DFT results

r²SCAN run on amorphous InGaZnO4 (cooled at 3 K/ps), O atom (bonded to 1 In and 3 Zn; 2.88 Å from the defect) at an O vacancy (charge +2; the missing O was bonded to 1 In, 1 Ga and 1 Zn; nearest metals Zn at 2.2 Å, Ga at 2.5 Å, In at 2.7 Å, Ga at 3.2 Å and In at 3.4 Å) (remark: not checked against measurements; a learned potential made the glass; without the cell's charged background, about 0.2 eV higher per unit of positive charge; with the core hole its sign may differ) finished: initial-state oxygen 1s core-electron binding energy minus its mean value in the film without defects = 0.60 eV, O 1s BE shift (initial state only, same atom, defective minus pristine) = 0.38 eV